Calculated properties

LDA+SOC predicts that rock-salt HfC (Fm-3m) (+3% biaxial strain in the (111) plane) has a calculated E_gap of 0.00 eV.
DD-RSH-CAM gives CdHgZn3S5 (Imm2) a calculated E_gap of 2.63 eV.
HSE06 gives Mg2V4CN (P-3m1) a calculated E_gap of 0.00 eV.
HSE06 predicts that VCo (P21/m) has a calculated E_gap of 0.00 eV.
GLLB-SC gives BeZnTe2 (R3m) (ε_biax = +4.5% in the (0001) plane, all other strains zero) a calculated E_gap of 2.41 eV.
DD-RSH-CAM gives thortveitite-type indium digermanate (C2/m) (shear strain of +2.4% between the [100] and [010] directions) a calculated E_gap of 5.64 eV. In the lab, unstrained In2Ge2O7 (C2/m) shows a band gap of 4.43 eV.
HSE12s predicts that Mg2YAg3 (P4/mmm) has a calculated E_gap of 0.00 eV.
DD-r²SCANH gives In3Ga2P4As (Imm2) a calculated E_gap of 1.43 eV.
RS-DDH gives CsRbBi2S4 (C2) (shear strain of +3.6% between the [100] and [010] directions) a calculated E_gap of 3.17 eV.
HSE06+D3(BJ) gives Sn2S3Se (C2/m) a calculated E_gap of 1.36 eV.
r2SCAN gives InAlGa2TeSe3 (Cm) (+0.8% biaxial strain in the (100) plane) a calculated E_gap of 0.98 eV.
HSE06 predicts that Pt8B3C (P4/mmm) has a calculated E_gap of 0.00 eV.
r2SCAN gives LaCuN (P42/mmc) a calculated E_gap of 0.00 eV.
PBEsol gives Rb2CrBr4 (I4/mmm) (on the lattice of Rb2CrCl4) a calculated E_gap of 0.00 eV.
r2SCAN predicts that Hf2SbS (R3m) has a calculated E_gap of 0.00 eV.
optB88-vdW predicts that Ba2SrS3 (P-3m1) has a calculated E_gap of 2.22 eV.